Computed values

With MS0, we obtain for Pt2VS4Te2 (C2/m) a magnetization M of 0.15 μ_B/atom.